Calculations on CuGa8In2 (P4/mmm) with r²SCAN yield a Bader partial charge averaged over Cu sites of -0.43 e, a Bader partial charge averaged over In sites of 0.25 e and a Bader partial charge averaged over Ga sites of -0.01 e.

With r²SCAN, we obtain for Cr2PdS4 (Fd-3m) a Bader partial charge averaged over Pd sites of 0.39 e, a Bader partial charge averaged over Cr sites of 1.38 e and a Bader partial charge averaged over S sites of -0.79 e.

With r2SCAN+rVV10, we obtain for Pu2Rb2S6Ti (C2/m) a Bader partial charge averaged over Rb sites of 0.82 e, a Bader partial charge averaged over Pu sites of 1.81 e, a Bader partial charge averaged over Ti sites of 1.89 e and a Bader partial charge averaged over S sites of -1.19 e.

Calculations on Cu3SSe2TaTe (Cm) with r²SCAN yield a Bader partial charge averaged over Cu sites of 0.34 e, a Bader partial charge averaged over Ta sites of 1.65 e, a Bader partial charge averaged over Te sites of -0.41 e, a Bader partial charge averaged over Se sites of -0.70 e and a Bader partial charge averaged over S sites of -0.85 e.

With r²SCAN, we obtain for HoK3O9Si3 (Pmn21) a Bader partial charge averaged over K sites of 0.87 e, a Bader partial charge averaged over Ho sites of 2.27 e, a Bader partial charge averaged over Si sites of 3.31 e and a Bader partial charge averaged over O sites of -1.65 e.

Calculations on Hg3STe2 (Cmc21) with r2SCAN+rVV10 yield a Bader partial charge averaged over Hg sites of 0.31 e, a Bader partial charge averaged over Te sites of -0.18 e and a Bader partial charge averaged over S sites of -0.59 e.

Calculations on CuF4K (P21/c) with r²SCAN yield a Bader partial charge averaged over K sites of 0.92 e, a Bader partial charge averaged over Cu sites of 1.61 e and a Bader partial charge averaged over F sites of -0.63 e.

Calculations on Er3Ga2 (I4/mcm) with r²SCAN yield a Bader partial charge averaged over Er sites of 1.33 e and a Bader partial charge averaged over Ga sites of -2.00 e.

Calculations on Al2CuNiPt2Ti2 (P-4m2) with r²SCAN yield a Bader partial charge averaged over Ti sites of 1.51 e, a Bader partial charge averaged over Ni sites of -0.73 e, a Bader partial charge averaged over Pt sites of -2.65 e, a Bader partial charge averaged over Cu sites of -0.57 e and a Bader partial charge averaged over Al sites of 1.78 e.

With r2SCAN+rVV10, we obtain for AgPRb2Se4 (P-1) a Bader partial charge averaged over Rb sites of 0.81 e, a Bader partial charge averaged over Ag sites of 0.29 e, a Bader partial charge averaged over P sites of 0.54 e and a Bader partial charge averaged over Se sites of -0.62 e.

With r²SCAN, we obtain for Au2CdLi2Mg3 (P-4m2) a Bader partial charge averaged over Li sites of 0.84 e, a Bader partial charge averaged over Mg sites of 1.48 e, a Bader partial charge averaged over Au sites of -2.90 e and a Bader partial charge averaged over Cd sites of -0.34 e.

With r2SCAN+rVV10, we obtain for CeK4Pu3S8 (R-3m) a Bader partial charge averaged over K sites of 0.80 e, a Bader partial charge averaged over Ce sites of 1.87 e, a Bader partial charge averaged over Pu sites of 1.82 e and a Bader partial charge averaged over S sites of -1.32 e.

Calculations on Al3FeGe2Sc3 (P-62m) with r²SCAN yield a Bader partial charge averaged over Sc sites of 1.51 e, a Bader partial charge averaged over Fe sites of -3.20 e, a Bader partial charge averaged over Al sites of 1.15 e and a Bader partial charge averaged over Ge sites of -2.38 e.

Calculations on Bi2CuHfS5 (Cmc21) with r2SCAN+rVV10 yield a Bader partial charge averaged over Bi sites of 1.18 e, a Bader partial charge averaged over Cu sites of 0.49 e, a Bader partial charge averaged over Hf sites of 2.17 e and a Bader partial charge averaged over S sites of -1.00 e.

Calculations on HfP3Rh6Si (P-6) with r²SCAN yield a Bader partial charge averaged over Hf sites of 1.93 e, a Bader partial charge averaged over Rh sites of -0.36 e, a Bader partial charge averaged over Si sites of 0.71 e and a Bader partial charge averaged over P sites of -0.17 e.

Calculations on Na2O4PdPt (P2/m) with r²SCAN yield a Bader partial charge averaged over Na sites of 0.87 e, a Bader partial charge averaged over Pd sites of 0.81 e, a Bader partial charge averaged over Pt sites of 1.56 e and a Bader partial charge averaged over O sites of -1.03 e.

With r²SCAN, we obtain for MgPt (P4/mmm) a Bader partial charge averaged over Mg sites of 1.62 e and a Bader partial charge averaged over Pt sites of -1.62 e.

Calculations on Ca2MgNi9 (R-3m) with r²SCAN yield a Bader partial charge averaged over Ca sites of 1.25 e, a Bader partial charge averaged over Mg sites of 1.61 e and a Bader partial charge averaged over Ni sites of -0.46 e.

Calculations on SZn polytype 54R with r²SCAN yield a Bader partial charge averaged over Zn sites of 0.96 e and a Bader partial charge averaged over S sites of -0.96 e.

Calculations on HLuPb (P-6m2) with r²SCAN yield a Bader partial charge averaged over Lu sites of 1.62 e, a Bader partial charge averaged over Pb sites of -0.88 e and a Bader partial charge averaged over H sites of -0.74 e.

Calculations on Ag3Cl6Na (Cmmm) with r2SCAN+rVV10 yield a Bader partial charge averaged over Na sites of 0.90 e, a Bader partial charge averaged over Ag sites of 0.76 e and a Bader partial charge averaged over Cl sites of -0.53 e.

With r²SCAN, we obtain for Ti4Pd (I4/mmm) a Bader partial charge averaged over Ti sites of 0.40 e and a Bader partial charge averaged over Pd sites of -1.60 e.

With r²SCAN, we obtain for Cs2K4Be2O5 (C2/m) a Bader partial charge averaged over Cs sites of 0.78 e, a Bader partial charge averaged over K sites of 0.80 e, a Bader partial charge averaged over Be sites of 1.73 e and a Bader partial charge averaged over O sites of -1.64 e.

With r²SCAN, we obtain for Ca2FO6Ta2 (Fd-3m) a Bader partial charge averaged over Ca sites of 1.64 e, a Bader partial charge averaged over Ta sites of 2.87 e, a Bader partial charge averaged over O sites of -1.36 e and a Bader partial charge averaged over F sites of -0.84 e.